Computed values

With DFT (r2SCAN), we obtain for MnNi2 [Pnma] a nearest-neighbour bond length d(Mn–Ni) of 2.46 Å and a dNN(Ni–Ni) of 2.47 Å.
With DFT (r2SCAN), we obtain for monoclinic V8MoCr2 [C2/m] a nearest-neighbour bond length d(V–Cr) of 2.50 Å, a dNN(V–V) of 2.50 Å and a nearest-neighbour bond length d(V–Mo) of 2.59 Å.
Calculations on monoclinic Ag3SnI2F6 [C2/m] with DFT (r2SCAN) yield a nearest-neighbour bond length d(Sn–F) of 1.98 Å, a nearest-neighbour bond length d(Ag–F) of 2.49 Å and a nearest-neighbour bond length d(Ag–I) of 2.72 Å.
Calculations on hexagonal Mg5Pd3 [P-62m] with DFT (r2SCAN) yield a nearest-neighbour bond length d(Mg–Pd) of 2.73 Å.
With DFT (r2SCAN), we obtain for orthorhombic Ce2HfVN5 [Cmc21] a nearest-neighbour bond length d(V–N) of 1.80 Å, a nearest-neighbour bond length d(Hf–N) of 2.14 Å and a nearest-neighbour bond length d(Ce–N) of 2.34 Å.
With DFT (r2SCAN), we obtain for orthorhombic V2Mo5Cr [Pbam] a nearest-neighbour bond length d(Mo–Cr) of 2.63 Å and a nearest-neighbour bond length d(V–Mo) of 2.65 Å.
With DFT (r2SCAN), we obtain for monoclinic CaCuScS3 [P21/m] a nearest-neighbour bond length d(Cu–S) of 2.29 Å, a nearest-neighbour bond length d(Sc–S) of 2.57 Å and a nearest-neighbour bond length d(Ca–S) of 2.85 Å.
Calculations on tetragonal Sc(SO4)Cl [P4/nmm] with DFT (r2SCAN) yield a nearest-neighbour bond length d(S–O) of 1.47 Å, a nearest-neighbour bond length d(Sc–O) of 2.07 Å and a nearest-neighbour bond length d(Sc–Cl) of 2.45 Å.